[Boltzmann equation in PET-MAD, on a structure that the potential relaxed and DFT didn't] BaGa2Te4 [Cccm], temperature: 300: coherence fraction κC/κL at 300 K (MLIP, BTE) = 5 %, proportion of heat-carrying phonon scattering due to 4-phonon interactions at 300 K (Peierls-Boltzmann equation, machine-learning force field) = 8 %, phonon MFP at 50% of cumulative κL at 300 K from the Boltzmann transport equation with an MLIP = 22.2 nm
[Boltzmann equation in PET-MAD, on a structure that the potential relaxed and DFT didn't] AgPaO3 [No. 167], temperature: 300: coherence fraction κC/κL at 300 K (MLIP, BTE) = 8 %, proportion of heat-carrying phonon scattering due to 4-phonon interactions at 300 K (Peierls-Boltzmann equation, machine-learning force field) = 12 %, phonon MFP at 50% of cumulative κL at 300 K from the Boltzmann transport equation with an MLIP = 7.3 nm